Al<sub>4</sub>Ca<sub>3</sub>SrSi<sub>4</sub> (P-6m2)
functional: DFT-r2SCAN
ΔE<sub>f</sub>: -0.44 eV/atom

Mg10N (P-3m1)
functional: DFT-r2SCAN
ΔE<sub>f</sub>: -0.14 eV/atom

Sc<sub>2</sub>Si<sub>4</sub>O<sub>11</sub> (C2/c)
functional: DFT-r2SCAN
ΔE<sub>f</sub>: -3.26 eV/atom

AuAgI<sub>2</sub> (C2/c)
functional: HSEsol
ΔE<sub>f</sub>: -0.18 eV/atom